{"compound": "Ga1 N2 Sc1", "space_group": "Pna21, no. 33", "method": "DFT (PBEsol)", "ΔE_f [eV atom⁻¹]": -1.15}
{"compound": "Mn2SSe", "space_group": "P3m1", "method": "BLYP", "remark": "not the ground state", "ΔE_f [eV atom⁻¹]": -0.62}
{"compound": "Ba2 Hf1 O12 Sc4 Zr1", "space_group": "Pm, no. 6", "method": "DFT (PBEsol)", "ΔE_f [eV atom⁻¹]": -3.40}
{"compound": "Al3 B4 N8 Sc1", "space_group": "Pm, no. 6", "method": "DFT-LDA", "remark": "doubtful: it includes the strain energy of another functional's geometry", "ΔE_f [eV atom⁻¹]": -1.54}
{"compound": "BaCaYSbO6", "space_group": "F-43m", "method": "MACE-MPA-0 (machine-learned potential)", "ΔE_f [eV atom⁻¹]": -2.73}
{"compound": "Li2 O4 Te1", "space_group": "Cmcm, no. 63", "method": "revPBE", "remark": "doubtful: it includes the strain energy of another functional's geometry", "ΔE_f [eV atom⁻¹]": -1.29}
{"compound": "3R-TaSe2", "space_group": "R3m, no. 160", "method": "DFT-LDA", "remark": "doubtful: it includes the strain energy of another functional's geometry", "ΔE_f [eV atom⁻¹]": -0.83}
{"compound": "In3GaAl2N6", "space_group": "Cm", "method": "rev-vdW-DF2", "remark": "doubtful: it includes the strain energy of another functional's geometry", "ΔE_f [eV atom⁻¹]": -0.57}